DFT results

HSEsol predicts that a TiRuAgAl(100) slab (I$\bar{4}$m2) (t$_{film}$ = 7.5 Å) has an E$_{vac}$ − E$_F$ of 4.21 eV.
rev-vdW-DF2 gives a TaWMoSi$_6$(110) slab (I4mm) (t$_{film}$ = 6.8 Å) an E$_{vac}$ − E$_F$ of 4.55 eV.